Computed values

atomic H adsorbed on a free monolayer of WS₂, θ = 0.72 nm⁻² by r2SCAN+rVV10 => shortest bond from adsorbate H to surface S 1.42 Å